OsMnO4 [Cmmm]
functional: r2SCAN
net magnetization: 0.22 μ_B/atom

GaNaH4 [Cmcm]
functional: PBE
K_0: 13 GPa

B2SeS2 [Cm]
functional: r2SCAN+rVV10
E_form: -0.36 eV per atom

FeCo2LiS4 [C2]
functional: r2SCANh
atomic volume: 19.2 Å³ per atom

SnS2O7 [C2]
functional: PBE
E_form: -1.25 eV per atom

CsCoO2 [Fdd2]
functional: HSE06
computed band gap: 3.15 eV

FeK3O4 [I-42m]
functional: PBE
maximum local moment m_max: 1.94 μ_B
μ_0M: 0.00 T
magnetic energy difference ΔE = E_other − E_FM (lowest-energy other order): -1 meV per magnetic atom

TcRb2I6 [Fm-3m]
functional: r2SCAN+rVV10
maximum local moment m_max: 2.35 μ_B
μ_0M: 0.00 T
magnetic energy difference ΔE = E_other − E_FM (lowest-energy other order): -16 meV per magnetic atom

AuMnTi [P4/nmm]
functional: r2SCAN
D_calc: 10.25 g/cm3
cohesive energy: 4.12 eV per atom
total DOS at the Fermi energy: 0.48 per eV per atom

Zn3Cs2TeS3 [Cc], anion: S
functional: r2SCAN+rVV10
hydrolysis reaction energy ΔE for H2S generation: 0.14 eV per H₂O

Zr3BiN [Cmcm]
functional: r2SCAN
atomic volume: 19.0 Å³ per atom

CrKRbBr4 [P21]
functional: r2SCAN+rVV10
atomic volume: 32.7 Å³ per atom

NiCa2Sr2O5 [C2/m]
functional: r2SCAN+U
atomic volume: 14.1 Å³ per atom

Y2Te3 [Fddd]
functional: HSE06
computed direct gap E_g^dir: 1.29 eV

Co3CuO6 [R3]
functional: PBE
net magnetization: 0.20 μ_B/atom

NbScSr2O6 [Fm-3m]
functional: HSE06
computed band gap: 4.28 eV